Compound; Space group; System; Method; Remark; Result
CH₃N(C)CH₂CNC adsorbed on the Ni(111) surface; -; -; rev-vdW-DF2; -; "net Bader charge of the adsorbate -0.88 e; ΔWF on adsorption, 0.85 nm² per adsorbate -1.19 eV; highest harmonic wavenumber of the adsorbate 3046 cm-1"
amorphous Al₂O₃ with 7.2 OH/nm²; -; "MoF6 adsorbed on a full inhibitor layer of acetic acid (bound by AcOH + OH* → C2H3O2* + H2O; 5.4 per nm²), less one molecule per cell,, 1.11 nm² surface unit cell"; rev-vdW-DF2//r²SCAN+rVV10; "not checked against measurements; one patch of a glass that a learned potential made; the reference layer relaxed to a lower form; the slab has a lower form"; energy change on adsorption of the intact molecule (negative if bound) -0.36 eV
neutral Cu atom interacting with a neutral In atom in vacuum; -; lowest-lying state found, classical elastic scattering, repulsive part of the interaction, vs. relative kinetic energy; scalar-relativistic CCSD(T); "not checked against measurements; less sure, as one determinant describes the pair poorly"; "transport cross section at 100 eV 4.38 Å²; transport cross section at 300 eV 2.79 Å²"
Cu₂LiGe; No. 225; grain-boundary-free, perfectly rough surfaces (p = 0), orientationally averaged; RPBE + a Boltzmann size-effect model; "not checked against measurements; its bulk resistivity comes from a calculation that missed its lab check"; "square-wire resistivity at 295 K and 5 nm linewidth 27.5 uOhm cm; square-wire resistivity at 295 K and 10 nm linewidth 17.9 uOhm cm; square-wire resistivity at 295 K and 20 nm linewidth 13.0 uOhm cm; square-wire resistivity at 295 K and 50 nm linewidth 10.1 uOhm cm"
neutral Na atom interacting with a neutral Hg atom in vacuum; -; lowest electronic state found, relative to the separated-atom limit; scalar-relativistic Hartree-Fock; not checked against measurements; "potential energy of interaction with the atoms 0.25 Å apart 8399.2 eV; potential energy of interaction with the atoms 0.3 Å apart 5389.2 eV; potential energy of interaction with the atoms 0.35 Å apart 3636.0 eV; potential energy of interaction with the atoms 0.4 Å apart 2549.5 eV; potential energy of interaction with the atoms 0.45 Å apart 1831.0 eV; potential energy of interaction with the atoms 0.5 Å apart 1336.0 eV"
gas-phase protolysis MoH2Cp2 + N2H4 → MoH2(NH2NH)Cp + CpH; -; -; ωB97X-D3(BJ); -; "ΔS of reaction at 1 bar and 298 K 29.2 J/(mol K); vibrational zero-point term in ΔrH -7.2 kJ mol⁻¹"
aqueous cleavage of the B-O bond of [B(OH)F2-OSiH3]⁻ (a cluster model of borosilicate glass) by water (helped by H3PO4); -; explicit solvation by 3 extra waters, 1 molar etchant, dissociative channel; LC-ωPBE-D3(BJ)/SMD//B3LYP-D4; this method missed its lab check; "complexation free energy at 25 °C (reactant complex minus separated reactants) 5.8 kJ mol⁻¹; Gibbs energy of the first transition state relative to the separated reactants (B-O breaks and H transfer, 25 °C) 77.9 kJ/mol; G_rel of the intermediate (bond cleaved without replacement, T = 25 °C, isolated reactants as zero) 65.7 kJ mol⁻¹; Gibbs free energy change from the separated reactants to the product complex at 25 °C 13.7 kJ mol⁻¹"
underdense amorphous InGaZnO₄ of density 4.75 g/cm³; -; "O atom (bonded to 2 In, 1 Ga and 1 Zn; 3.78 Å from the defect) at interstitial H (charge -1; as a hydroxyl; nearest metals Zn at 2.4 Å, Zn at 2.4 Å, Zn at 2.5 Å, Zn at 2.5 Å and Ga at 2.6 Å)"; HSE06 on r²SCAN geometries; "such values missed their lab check; a learned potential made the glass; it may ionize in a larger cell; metals trap two of the electrons, and in HSE06 such forms are almost never as stable as charge +1; the sign means little, as η is near 1"; nuclear quadrupole coupling constant C_Q of ¹⁷O 4.02 MHz
baddeleyite (ZrO₂); -; Sb-on-Zr substitution (SbZr), 1E20 defects/cc, defect charge +1, free-carrier scattering off; HSE06 (partly with r²SCAN force constants) + T-matrix and Boltzmann transport; "the same calculation in r2SCAN missed its lab check on dopants that give free carriers; the defect's scattering is probably a little low; the host's anharmonic force constants fit less well than usual"; "average phonon-defect scattering rate at 1.5 THz 7.7 ns⁻¹; average phonon-defect scattering rate at 2 THz 60 ns⁻¹; average phonon-defect scattering rate at 3 THz 57 ns⁻¹; average phonon-defect scattering rate at 4 THz 51 ns⁻¹; average phonon-defect scattering rate at 6 THz 57 ns⁻¹; average phonon-defect scattering rate at 8 THz 81 ns⁻¹"
AlCl3 adsorbed on bare Mo(110); -; coverage 0.89 per nm², intact; RPA@PBEsol//r²SCAN+rVV10; "not checked against measurements; counts from the monomer, though the vapour can be largely dimers; at best metastable, as a reacted form is lower in r2SCAN+rVV10"; ΔE_ads (negative means binding) -2.24 eV
bond-cleaving attack of water, assisted by H₃PO₄, on the Si–N bond of the SiON cluster model Si(OSiH₃)₂(NH₂)-NHSiH₃ in the aqueous phase; -; 3 additional explicit H₂O, etchant at 1 mol L⁻¹, associative reaction path; r²SCAN-D4/SMD//B3LYP-D4; "this method missed its lab check; probably overstates the barrier, as another protonated group would leave first; ωB97M-V's Si-N barriers are far below those from measured etch rates"; "free energy of activation ΔG_act (25 °C, max. rise from reactants or any prior minimum) 35.9 kJ mol⁻¹; log10 of the pseudo-first-order Eyring rate constant per bond in s⁻¹ at 25 °C and 1 mol/L etchant 6.5"
monoclinic Ga₂O₃; -; interstitial N atom (Nᵢ), charge state +3; r2SCAN; "such values missed their lab check; metastable, as the same atoms form a lower defect"; initial-state O 1s core-level shift (CLS) in binding energy vs. pristine bulk, mean over 2 atoms 4.1 Å from the defect centre 1.42 eV
H-covered Si(111) at 1.3 H atoms/nm², starting from the clean (2×2) reconstruction with adatoms and rest atoms; -; removal of one surface atom as SiH(g), surface unit cell of 1.53 nm²; r²SCAN+rVV10; "not checked against measurements; an upper bound"; energy required for removal at the least strongly held site found, any ligands being taken from the surface 6.65 eV
the gas-phase abstraction Ni(tmeda)Cl2 + OH → Ni(CH3N(CH3)CH2CHN(CH3)CH3)Cl2 + H2O; -; tmeda: tetramethylethylenediamine; PBE0-D3(BJ)//ωB97X-D3(BJ); "the same calculation in ωB97M-V missed its lab check on transition metals' reaction enthalpies; spin-contaminated"; 298 K reaction enthalpy -129.4 kJ mol⁻¹
amorphous SiO2; -; one HF molecule, at one cell's lowest site, centred 2.49 Å from the nearest atom of the undisturbed glass, closest contact H to O 1.60 Å; PBE0-D3(BJ) on r²SCAN+rVV10 geometries; "not checked against measurements; a learned potential made the glass"; incorporation energy relative to the isolated gas species (negative if bound) -0.36 eV
monoclinic HfO₂; No. 14; Hf self-interstitial (Hfᵢ), charge +3, spin 1/2, about C1 symmetry, nucleus: Hf with 7 O at 2.02 to 2.38 Å and 1 Hf at 2.56 Å, part of the defect and with the most spin; HSE06; "hardly checked against measurements for such a metal; the orbital term is left out, and may be large; the isotropic part lacks core polarization"; "isotropic hyperfine coupling constant of ¹⁷⁷Hf -8.05 MHz; dipolar ¹⁷⁷Hf hyperfine coupling constant T (A∥ = a_iso + 2T) 15.4 MHz"